Calculated properties

At the HSE06 hybrid DFT level, Sr2Ca2Mg2P2BiSb in Cm shows an energy of mixing from SrCaMgPSb and SrCaMgPBi in the Cmc21 structure of 0.737 meV/atom.